First-principles data

amorphous indium gallium zinc oxide with an atomic ratio of In:Ga:Zn = 1:2:1, Zn atom (neighbours O at 1.96, 1.98, 2.01 and 2.07 Å; nearest metal In at 2.89 Å; 4.21 Å from the defect) at an O vacancy (charge +1; the missing O was bonded to 3 Ga; nearest metals Ga at 1.8 Å, Ga at 1.9 Å, Ga at 2.1 Å, Zn at 2.7 Å and Ga at 3.6 Å) by LAK on r2SCAN geometries (remark: not checked against measurements; a learned potential made the glass; the isotropic part lacks core polarization; this form is never the stable one in HSE06) => ⁶⁷Zn isotropic hf coupling 11.4 MHz, zinc-67 principal hyperfine parameter A of smallest magnitude 10.5 MHz, intermediate-magnitude principal component of the zinc-67 hyperfine interaction 10.8 MHz, largest-magnitude principal value of the ⁶⁷Zn hyperfine tensor 13.0 MHz
bare Cu(111), reaction SiH(NMe2)3 → SiH(NMe2)2* + NMe2* (SiH(NMe2)3 = tris(dimethylamino)silane), 0.88 nm² cell, gas at 10 Pa by transition-state theory on optB88-vdW//r2SCAN+rVV10 (remark: r2SCAN+rVV10 missed its lab check on sticking probabilities; the product can fall back, so it assumes a further step that takes 1 s; with estimated vibrations) => log10(net TOF / s⁻¹) at 150 °C, without competing reactions -10.8, log10(net TOF / s⁻¹) at 250 °C, without competing reactions -11.8, log10(net TOF / s⁻¹) at 350 °C, without competing reactions -12.4, log10(net TOF / s⁻¹) at 450 °C, without competing reactions -12.8
single gas-phase pair of neutral Cr and As atoms, lowest electronic state found, head-on collision, by centre-of-mass energy by scalar-relativistic ωB97M-V (remark: not checked against measurements) => minimum interatomic separation R_min in a collision at 1 eV 1.793 Å, minimum interatomic separation R_min in a collision at 3 eV 1.690 Å, minimum interatomic separation R_min in a collision at 10 eV 1.503 Å, minimum interatomic separation R_min in a collision at 30 eV 1.277 Å, minimum interatomic separation R_min in a collision at 100 eV 1.013 Å, minimum interatomic separation R_min in a collision at 300 eV 0.776 Å
a-In-Ga-O (cation ratio In:Ga = 3:1), In atom (bonded to 6 O; to 5 O without the defect; 3.90 Å from the defect) at an O vacancy (charge 0; the missing O was bonded to 3 In; nearest metals In at 1.7 Å, In at 2.0 Å, In at 2.1 Å, In at 3.7 Å and In at 3.7 Å) by HSE06 on r2SCAN geometries (remark: such values missed their lab check, which had only other elements; a learned potential made the glass; the structure isn't a minimum in HSE06; it may ionize in a larger cell) => ¹¹⁵In quadrupole coupling C_Q (eQV_zz/h) -446 MHz
a-In-Zn-O (cation ratio In:Zn = 1:3), Zn atom (bonded to 4 O; 2.73 Å from the defect) at an O vacancy (charge 0; the missing O was bonded to 3 In and 1 Zn; nearest metals In at 2.0 Å, In at 2.0 Å, In at 2.7 Å, Zn at 2.7 Å and Zn at 2.9 Å) by HSE06 on r2SCAN geometries (remark: such values missed their lab check; a learned potential made the glass; it may ionize in a larger cell; the sign means little, as η is near 1) => nuclear quadrupole coupling constant C_Q of ⁶⁷Zn -25.1 MHz
amorphous indium gallium zinc oxide with an atomic ratio of In:Ga:Zn = 2:1:1, O atom (bonded to 2 In and 1 Zn at 1.90 to 2.05 Å), defect-free, quenched sample 2 by HSE06 on r2SCAN geometries (remark: such values missed their lab check; a learned potential made the glass) => ¹⁷O quadrupolar coupling constant C_Q 4.41 MHz
substitutional defect In_Se in an unsupported 2H-MoSe2 sheet one monolayer thick by rev-vdW-DF2 (remark: not checked against measurements) => neutral formation energy referenced to solid In and solid Se 2.72 eV
pristine TiN(100), tricarbonyl(trimethylenemethane)ruthenium adsorbed on a full inhibitor layer of acetylacetone (enol) (bound by Hacac → C5H7O2* + ½ H2; 3.4 per nm²), 1.78 nm² cell by r2SCAN+rVV10 (remark: not checked against measurements; its electronic state is in doubt) => E_ads of the molecule (negative = bound) -0.46 eV
ZrO2, tetragonal, S.G. P42/nmc, cation sites 3.12% Ga and 3.12% Ta, stress-free, one quasi-random Zr30GaTaO64 cell by HSE06 on r2SCAN+rVV10 geometries (remark: not checked against measurements) => shift of the highest occupied level from its position in the polar Pca2_1 phase, using anion alignment -0.15 eV, CBM relative to the polar Pca21 phase's CBM, anion-aligned 0.13 eV
amorphous Ga-Zn oxide (Ga:Zn = 1:1), O atom (neighbours Ga at 1.86 Å (which has 3 O), Ga at 1.89 Å (4 O), Zn at 2.02 Å (4 O); 3.23 Å from the defect) at an O vacancy holding one H (charge 0; as H on metal; the missing O was bonded to 2 Ga and 1 Zn; nearest metals Zn at 1.8 Å, Ga at 1.9 Å, Ga at 2.1 Å, Zn at 3.4 Å and Ga at 3.5 Å) by r2SCAN meta-GGA (remark: a learned potential made the glass; this form is never the stable one in HSE06) => Ns↑ − Ns↓ in the atom's PAW sphere 0.005 electrons, p-projected spin density integrated over the atomic PAW sphere 0.044 electrons
the reaction MoF5* + Si* → MoF4* + SiF* on Si-terminated Mo3Si(110) by harmonic transition-state theory on RPBE//rev-vdW-DF2 (remark: a bond is so stretched that an adsorbate may be little more than its pieces; the path may rise further; only an estimate, as no saddle converged) => log10 of the reverse rate constant in s⁻¹ at 300 °C, per site at unit coverages -3.8
bare a-InGaZnO4, Xe atom (bonded to Zn of the surface) of reacted XeF2 (split into Xe (on Zn) and 2 × F (on Ga)), coverage 0.86 per nm² by r2SCAN+rVV10 (remark: one small patch, and a learned potential made the glass; other products may be lower) => Xe–Zn(surf) bond length 3.02 Å, height above the topmost non-hydrogen atom of the adsorbate-free surface 0.9 Å
a-In-Ga-O (cation ratio In:Ga = 1:1), O atom (bonded to 2 In and 1 Ga; 3.54 Å from the defect) at an O vacancy holding two H (charge +2; as one H on metal and a hydroxyl; the missing O was bonded to 2 In and 1 Ga; nearest metals Ga at 1.9 Å, In at 2.3 Å, In at 2.3 Å, Ga at 3.6 Å and In at 3.7 Å) by HSE06 on r2SCAN geometries (remark: such values missed their lab check; a learned potential made the glass) => ¹⁷O quadrupolar coupling constant C_Q 5.65 MHz
reaction Al(CH3CH(CH2)CH3)2(CH3)* → Al(CH3CH(CH2)CH3)2* + CH3* on Al-terminated Al3Ti(110) by rev-vdW-DF2 (remark: this method puts whole depositions too far uphill) => reaction energy with each species adsorbed separately -0.25 eV
the aqueous equilibrium [VF(H2O)5]²⁺ + F⁻ ⇌ [VF2(H2O)4]⁺ + H2O by PBE0-D3(BJ)/SMD//B3LYP-D4 with no outer waters (remark: the same calculation in ωB97M-V/SMD missed its lab check; the method's mean absolute error on like measurements is 8.8 log units) => log₁₀ K_bind (25 °C) 21.8
gas-phase dissociative ionization e⁻ + AlH(NMe2)2 → Al(NMe2)2 + H⁺ + 2 e⁻ by r2SCAN-D4//ωB97X-D3(BJ) (remark: not checked against measurements) => reaction threshold energy from thermochemistry at 0 K 17.12 eV
amorphous Al2O3 with 7.2 OH groups/nm², surface O atom (bonded to H and Al, and to Si of the adsorbate; 0.1 Å below the adsorbate-free surface's top heavy atom) beside intact adsorbed SiH3Cl, coverage 0.90 per nm² by HSE06 ΔSCF on r2SCAN+rVV10 geometries (remark: its lab check passed, but had no case like this; one small patch, and a learned potential made the glass; the surface is metastable, as it has a lower form; a bond of the surface opens) => O 1s binding energy (referenced to the vacuum level of the adsorbate-free surface, calibrated to one measured line) 538.10 eV, XPS chemical shift of O 1s from the substrate component 2.11 eV
COOH* on Al/Ir-terminated IrAl(110) by rev-vdW-DF2 => nearest-neighbour O_ads–Al_surf distance 1.90 Å, nearest-neighbour C_ads–Ir_surf distance 2.02 Å, nearest-neighbour C_ads–Al_surf distance 2.50 Å, max. O-C bond length (adsorbate) 1.33 Å, O-H bond length of the adsorbed species 0.98 Å
bare Ru(0001), reaction RuO4 → RuO3* + O* at a full inhibitor layer of (dimethylamino)trimethylsilane (bound by SiMe3(NMe2) → SiC5H14N* + ½ H2; 1.9 per nm²), less one molecule per cell,, 1.57 nm² cell by optB88-vdW//r2SCAN+rVV10 (remark: not checked against measurements; its electronic state is in doubt) => reaction energy with the products still adsorbed, referenced to the separated reactants -5.04 eV
amorphous indium gallium zinc oxide with an atomic ratio of In:Ga:Zn = 3:1:2, O atom (neighbours Zn at 2.07 Å (which has 4 O), In at 2.15 Å (5 O), In at 2.20 Å (5 O), In at 2.25 Å (5 O); 3.34 Å from the defect) at an O vacancy (charge +2; the missing O was bonded to 3 In and 1 Zn; nearest metals Zn at 1.9 Å, In at 1.9 Å, In at 2.6 Å, In at 2.9 Å and In at 3.0 Å) by LAK ΔSCF on r2SCAN geometries (remark: not checked against measurements; a learned potential made the glass; without the cell's charged background, about 0.2 eV higher per unit of positive charge) => EB(O 1s) − ⟨EB(O 1s, defect-free film)⟩ 0.57 eV
the gas-phase dissociative ionization e⁻ + GaMe(OH)2 → Ga(OH)2 + CH3⁺ + 2 e⁻ by ωB97M-V//ωB97X-D3(BJ) (remark: not checked against measurements) => reaction threshold energy from thermochemistry at 0 K 12.98 eV
SiO2(101) surface (α-cristobalite) bearing 4.9 OH/nm² as single silanols, reaction O-SiMe2(NMe2)* + NH2 → O-SiMe2(NMeCH2)* + NH3 (hydrogen abstraction by a radical; following O-H* + SiMe2(NMe2)2 → O-SiMe2(NMe2)* + HNMe2; the grafted Si is bonded to one O of the surface), 1.63 nm² cell by r2SCAN+rVV10 (remark: not checked against measurements; depends on whether the radical takes a hydrogen bond) => activation barrier from the adsorbed state 0.09 eV, apparent barrier referenced to separated reactants -0.03 eV, backward barrier from the adsorbed products 0.73 eV, overall energy barrier including desorption (largest rise from any state to a later one) 0.16 eV
coherently strained Co on Ni(110) by r2SCAN+rVV10 (remark: this method missed its lab check on wetting; the program warned about an electronic state; the reference is hcp Co, though this method puts fcc lower) => ΔE per atom for adding monolayer 1 from unstrained bulk metal (< 0 for wetting) 0.00 eV, energy per atom to add ML 2, referenced to strain-free bulk metal 0.08 eV, energy per atom to add ML 3, referenced to strain-free bulk metal -0.05 eV, energy per unit area to cover the bare substrate with one monolayer taken from the bulk metal 0.00 J/m2
amorphous indium gallium zinc oxide with an atomic ratio of In:Ga:Zn = 1:1:4, Zn atom (neighbours O at 1.93, 1.97 and 2.03 Å; nearest metal Zn at 2.89 Å; 1.68 Å from the defect) with the most spin in its sphere at an O vacancy (charge +1; the missing O was bonded to 1 In and 3 Zn; nearest metals Zn at 1.7 Å, Zn at 1.9 Å, In at 2.1 Å, Zn at 2.5 Å and Ga at 3.6 Å) by HSE06 on r2SCAN geometries (remark: a learned potential made the glass; it may ionize in a larger cell; this form is never the stable one in HSE06) => Ns↑ − Ns↓ in the atom's PAW sphere 0.056 electrons, p-projected spin density integrated over the atomic PAW sphere 0.044 electrons, d-projected spin population within the atomic PAW sphere 0.010 electrons